Simulation summary

Within DFT (r2SCAN), a Mn4Mg3Si4(011) slab (space group Immm) is found to have a vacuum work function of 3.82 eV.

zinc orthostannate (Zn2SnO4) (space group I-42d) was studied in hybrid DFT (HSE06), where its calculated E_g equals 2.69 eV.

Rh5Sn3 (space group Pbam) was studied in DFT (r2SCAN), where its B_0 equals 187 GPa.

Within r²SCANh, Mo2CaO4 (space group I-4m2) is found to have a calculated minimum direct band gap of 2.04 eV, a calculated band gap in the presence of spin-orbit coupling of 1.93 eV, a density of 5.89 g/cm3 and an energy relative to competing phases of 129 meV atom⁻¹.

a HT-PtTiGe(112) slab was studied in DFT (r2SCAN), where its specific surface energy equals 1.63 J/m².

Ta3NaN5 (space group Cmcm) (compare: mixture) was studied in BEEF-vdW, where its E_f (BEEF-vdW) equals -0.901 eV per atom, its Bayesian error estimate for the energy of formation (BEEF-vdW) equals 0.221 eV per atom, its ensemble error estimate for the energy with respect to the mixture of competing phases equals 17 meV atom⁻¹ and its ensemble probability of stability against decomposition into its competing phases equals 0.00 %.

Within r²SCAN+rVV10, an AuCa(010) slab (space group Cmcm) is found to have a specific surface energy of 0.75 J/m².

Within RPBE, W3TiB4 (space group Pmm2) (remark: −1.27 eV on another face) is found to have an energy of oxygen adsorption with the revised Perdew–Burke–Ernzerhof (RPBE) functional of -0.437 eV.

A (210)-oriented surface of lanthanum trialuminide (LaAl3) (space group Pm-3m) was studied in DFT (r2SCAN) (remark: perhaps lowered by a distortion), where its specific surface energy equals 0.51 J/m².

a ZnMn3La2Ge4(001) slab (space group P4_2/mcm) was studied in DFT (r2SCAN), where its specific surface energy equals 1.13 J/m².

Within DFT (r2SCAN), a dilute solid solution of aluminum in A15 trimolybdenum silicide (space group Pm-3n) is found to have an E_sol(Al_Si) of -1.10 eV, a solution energy of Al on the Si site at saturation of -0.01 eV, an Al_Si defect relaxation volume ΔV_rel of 2.2 Å³ and an Al–vacancy binding energy for Al on the Si site of -0.07 eV.

Within DFT (r2SCAN), cubic zirconium oxysulfide is found to have a heat of formation of -2.80 eV per atom.

Nb2Mn3Ca2Ba7O20 (space group R-3m) was studied in r²SCAN+U, where its E_f(V_O) at the surface equals 2.55 eV.

GaTi2O (space group P6_3/mmc) was studied in DFT (PBEsol), where its net magnetization equals 0.00 Bohr magnetons per atom.

Within HSE06+D3, Bi2SrTe4 (space group R-3m) is found to have a V/N of 33.3 Å^3/atom.

SbAsSe3 (space group Pnma) was studied in hybrid DFT (HSE06), where its calculated minimum direct band gap equals 1.61 eV and its calculated band gap in the presence of spin-orbit coupling equals 1.48 eV.